According to RPA@r2SCAN, SnAgPd2 (space group Fm-3m, no. 225) has a formation energy of -0.45 eV/atom.
According to r²SCAN, PdCoB2 (space group Pmc21, no. 26) ((1,1) superlattice) has a N(E) within ~0.4 eV of E_F of 0.475 states/eV per atom, an arithmetic mean of the Voigt and Reuss shear moduli of 88.77 GPa, a polycrystalline Young's modulus (Hill) of 237.1 GPa, a highest zone-center phonon frequency of the computed cell of 813.1 cm^-1, a Poisson's ratio (Hill) of 0.335 and a polycrystalline P-wave velocity of 6.473 km s⁻¹.
According to GGA-PBEsol, Lu2SbAs (space group R-3m, no. 166) has a formation energy of -1.23 eV/atom.
According to PET-OMat-S (machine-learned potential), WAs (space group Pnma, no. 62) has a formation energy of 0.06 eV/atom.
At the r²SCAN level, vanadium aluminium carbide MAX phase (space group P63/mmc, no. 194) shows a length of lattice vector a of 2.886 Å, a lattice parameter c of 13.12 Å, a D_calc of 4.944 g/cc, a mean nearest-neighbor separation of 2.190 Å and a mean separation ⟨d⟩ between aluminum and its 12 closest neighbors of 2.803 Å. In experiments on it, a = 2.91, c = 13.19 Å (MAX phase) and the density is 4.87 g/cm³ (theoretical density from lattice parameters).
According to r²SCAN, BiPd2Rh2La2SbAs2 (space group P21/m, no. 11) ((2,2) superlattice) has a D_calc of 9.235 g/cc, a mean nearest-neighbor separation of 2.698 Å, a length of lattice vector a of 9.101 Å, a unit-cell parameter b of 4.551 Å, a lattice parameter c of 10.22 Å and a conventional unit-cell parameter β of 90.72 degrees.
According to HSE, TaHfS2Se2 (space group Cm, no. 8) (remark: doubtful: it includes the strain energy of another functional's geometry) has a formation energy of -1.28 eV/atom.
According to GGA-PBEsol, Mg2AuAgY4 (space group P4/nmm, no. 129) ((2,2) superlattice) has a formation energy of -0.30 eV/atom.
According to GGA-PBEsol, AuLaO3 (space group Ama2, no. 40) has a strong-absorption onset (α = 10 μm⁻¹) of 2.584 eV, a reflectivity at 589 nm of 23.65 %, a real refractive index (589 nm) of 2.893, an extinction coefficient k at 589 nm of 0.043, a real refractive index (193 nm) of 2.141 and an extinction coefficient k at 193 nm of 1.132.
According to GGA-PBEsol, AlZnCu2Sc4 (space group R-3m, no. 166) has an average volume per atom of 17.6 Å3/atom.
At the TASK level, cubic perovskite yttrium monoaluminate shows a directionally averaged hole effective mass (harmonic mean) of 0.771 mₑ and a median optical transition energy of 10.66 eV.
According to r2SCAN+SOC, Ga4InAlAu2La2 (space group Pmm2, no. 25) ((2,2) superlattice) has a N(E) within ~0.4 eV of E_F of 0.277 states/eV per atom.
At the LDA level, Ta2MoHfO8 (space group P2/m, no. 10) ((1,1) superlattice) (remark: doubtful: it includes the strain energy of another functional's geometry) shows a formation energy of -2.88 eV/atom.
At the LDA level, Cu2AuNiPt2Fe2 (space group P-4m2, no. 115) ((2,2) superlattice) shows a N(E) within ~0.4 eV of E_F of 0.702 states/eV per atom, a near-E_F spin polarization of -59.43 % and a largest local magnetic moment (spin contribution) of 3.056 Bohr magnetons.
At the GGA-PBEsol level, HfTiZnN (space group P2/m) (1 + 1 superlattice) shows a N(E) within ~0.4 eV of E_F of 0.508 states/eV per atom.
According to r²SCAN, hcp Ta (space group P63/mmc) has a D_calc of 16.20 g/cc, a mean nearest-neighbor separation of 2.891 Å, a length of lattice vector a of 2.891 Å, a lattice parameter c of 5.123 Å and a mean separation ⟨d⟩ between tantalum and its 12 closest neighbors of 2.974 Å. In experiments on Ta (Im-3m), the density is 16600 kg/m³ (at STP).
According to r²SCAN, V2Co2Se3S3 (space group Pm, no. 6) ((1,1) superlattice) has an average volume per atom of 16.3 Å3/atom.
At the HSE03 level, MgIr2CoC (space group P4/mmm) (remark: doubtful) shows a largest local magnetic moment (spin contribution) of 1.862 Bohr magnetons.
At the GGA-PBEsol level, CoNiSn (space group Cmcm) (remark: doubtful: the average over energy may be far from the value at the Fermi level itself, and can even change the other way) shows a N(E) within ~0.4 eV of E_F of 0.976 states/eV per atom.
According to GGA-PBEsol, YCrO4 (space group I41/amd) has a formation energy of -2.71 eV/atom.
At the PET-MAD-S 1.6 (machine-learned potential) level, Ga2InAsPSb (space group Pmm2, no. 25) ((1,1) superlattice) shows an arithmetic mean of the Voigt and Reuss shear moduli of 32.73 GPa, a polycrystalline Young's modulus (Hill) of 82.59 GPa, a Poisson's ratio (Hill) of 0.262, an empirical-model Hv of 4.943 GPa, a polycrystalline P-wave velocity of 4.399 km s⁻¹ and an isotropic aggregate V_S of 2.499 km s⁻¹.
According to MS-PBEl, Sn4MnOs (space group I422, no. 97) (remark: doubtful: it includes the strain energy of another functional's geometry) has a formation energy of -0.04 eV/atom.
At the r²SCAN level, Ni2MnHfLu (space group Pmmn, no. 59) ((2,2) superlattice) shows a net magnetization of 0.72 μ_B/atom.
At the GGA-PBEsol level, Mn4Pt (space group I4/m, no. 87) (remark: not the ground state; doubtful) shows a real refractive index (589 nm) of 3.814 and a real refractive index (193 nm) of 1.101.
According to GGA-PBEsol, NbTaNaLiSe6 (space group Amm2, no. 38) ((2,2) superlattice) has an average volume per atom of 32.0 Å3/atom.
At the LDA level, Co2Fe4SiGe (space group Pmn21, no. 31) ((2,2) superlattice) shows a N(E) within ~0.4 eV of E_F of 0.767 states/eV per atom, a near-E_F spin polarization of -11.33 % and a largest local magnetic moment (spin contribution) of 2.566 Bohr magnetons.
At the r2SCAN+rVV10 level, tetragonal potassium metaniobate shows a reflectivity at 589 nm of 17.54 %, a real refractive index (589 nm) of 2.441, an extinction coefficient k at 589 nm of 0.000, a real refractive index (193 nm) of 0.861 and an extinction coefficient k at 193 nm of 1.080. Experimentally, KNbO3 (Amm2) has a refractive index of 2.23.
According to GGA-PBEsol, tetragonal SiS2 (space group I-42d) has an arithmetic mean of the Voigt and Reuss shear moduli of 19.37 GPa, a polycrystalline Young's modulus (Hill) of 46.97 GPa, a C11 of 54.78 GPa, a C12 of -3.23 GPa, a C13 of 26.68 GPa and a C33 of 48.25 GPa.
According to GGA-PBEsol, NiCoCr4B4 (space group Pmmm, no. 47) ((1,1) superlattice) has a N(E) within ~0.4 eV of E_F of 0.692 states/eV per atom.
According to MACE-MPA-0 (machine-learned potential), BaMg2Co (space group Cmcm) has an incompressibility of 32 GPa.
At the rSCAN level, InHS (space group P-1, no. 2) (remark: doubtful: it includes the strain energy of another functional's geometry) shows a formation energy of -0.48 eV/atom.
According to GGA-PBEsol, GaAlPd2 (space group P4/mmm, no. 123) ((3,3) superlattice) has an average volume per atom of 14.2 Å3/atom.